First-principles data

At the PBEsol, with HSE06's band energies level, BeZnSi2As4 (I-4) shows a share of electron resistivity from LA and TA phonon scattering (nearest 5%) of 20 %, an electron momentum relaxation time of 87 fs, an electron mobility μ_e along the most favorable axis, from full electron–phonon matrix elements of 440 cm2/V·s, an abs(S) at n_e = 10¹⁸ cm⁻³ (same model) of 440 μV K⁻¹, a m*_DOS (electrons, HSE06 bands) of 1.00 m_0 and a basal-plane electron mobility (tetragonal, trigonal or hexagonal crystal) of 440 cm2/V·s.

According to r2SCAN meta-GGA, L12 yttrium trialuminide (No. 221) has a r²SCAN fraction of the positive part of CTE(300 K) compensated by modes with γ_i < 0 of 0.00 % and a direction-averaged CLTE at 300 K (full QHA with r2SCAN) of 14.8 ×10⁻⁶ K⁻¹.

At the r2SCAN meta-GGA level, Ti3AlO (No. 63) shows a ratio of the second-largest to the largest principal plasma energy of 0.65, a solar-weighted absorptance of a planar surface of 45 %, a visible light transmission (VLT) at 200 nm film thickness of 0.00 %, a localised surface plasmon Q factor (−ε_1/ε_2) for 555 nm light of 0.00, a R(555 nm) of 53 % and a ΔR between polarizations at 555 nm of 6 points.

According to r2SCAN meta-GGA, CdAsP (No. 24) has a r2SCAN phonon thermal conductivity in the a direction at 300 K from Boltzmann transport theory of 5.56 W m-1 K-1, a r2SCAN lattice thermal conductivity κ_L in the b direction at 300 K from the phonon Boltzmann equation of 3.29 W m-1 K-1, a lattice contribution to the c-axis thermal conductivity at 300 K from Boltzmann transport theory at the r2SCAN level of 3.84 W m-1 K-1, a MFP below which phonons contribute 50% of κ_lat at 300 K (r²SCAN, BTE) of 70.8 nm, a mean κ_lat at 300 K with no phonon–isotope scattering (r2SCAN phonon BTE) of 4.27 W m-1 K-1 and a four-phonon scattering fraction for heat-carrying modes at 300 K from the Boltzmann transport equation with r2SCAN of 8.2 %.